DFT results

| compound | symmetry | case | method | remark | result |
|---|---|---|---|---|---|
| monoclinic Ag2CdGeTeSe3 | #8 | - | DFT-r2SCAN | - | average distance between Te and its 4 nearest neighbours 2.748 Å; average distance between Se and its 4 nearest neighbours 2.593 Å |
| hexagonal PdInBi | #186 | - | AM05 | - | DOS within ~0.2 eV of EF 0.490 states/eV per atom |
| tetragonal W3Rh2Pt | #123 | - | DFT-HSE06 | - | V/N 14.7 Å^3/atom |
| orthorhombic La2CuAu | #38 | - | DFT-PBEsol | - | bulk elastic modulus 62 GPa |
| monoclinic C4SiGe5 | #8 | - | GFN1-xTB (tight binding) | - | softest optical mode frequency at q = 0 (negative if unstable) 54.47 cm^-1 |
| rhombohedral AuTaO3 | #167 | - | DFT-PBEsol | - | V/N 12.0 Å^3/atom |
| tetragonal SnSiO4 | #82 | -3.6% uniaxial strain along [100], other dimensions held | rigid-ion Morse (force field) | doubtful | elastic strain energy 9.796 meV per atom; uniaxial stress σ (positive in tension) -2.877 GPa |
| cubic Pb3SnO | #221 | - | DFT-r2SCAN | - | softest optical mode frequency at q = 0 (negative if unstable) -49.92 cm^-1 |
| Mg2La2Ag2Si3Ge | C2 | - | DFT-r2SCAN | - | DOS within ~0.4 eV of EF 0.377 states/eV per atom; highest Gamma-point phonon wavenumber of the calculated cell 410.7 cm^-1; ΔE_mix vs. I-4m2 MgLaAgSi2 and I-4m2 MgLaAgGe2 0.983 meV per atom |
| C3Si7 | I-4m2 | - | DFT-r2SCAN | - | D_calc 2.625 g cm⁻³; nearest-neighbor distance averaged over all atoms 2.090 Å; lattice parameter a 3.419 Å; unit cell dimension c 25.18 Å; ⟨dNN⟩ (C site, 4-fold coordination) 1.920 Å |
| Ga3AlAs3Sb | Amm2 | - | DFT-HSE06 | - | V/N 24.4 Å^3/atom |
| cubic MgZrCu4 | #216 | - | SevenNet-l3i5 (machine-learned potential) | without LO-TO splitting | maximum zone-center phonon frequency (no LO-TO splitting) 311 cm^-1 |
| monoclinic Ag2AcScSe4 | #10 | - | DFT-r2SCAN | - | D_calc 6.598 g cm⁻³; nearest-neighbor distance averaged over all atoms 2.820 Å; lattice parameter a 7.059 Å; cell length b 4.218 Å; unit cell dimension c 7.460 Å; conventional unit-cell parameter β 114.4 deg |
| hexagonal V4AlSnC2 | #187 | - | RPA@r²SCAN | - | heat of formation -0.45 eV/atom |
| hexagonal Ta3Mo3Ge2Si | #189 | - | HSE12s | - | DOS within ~0.2 eV of EF 0.253 states/eV per atom |
| rhombohedral Li2CaPbBr6 | #146 | - | MACE-MPA-0 (machine-learned potential) | - | V/N 29.7 Å^3/atom |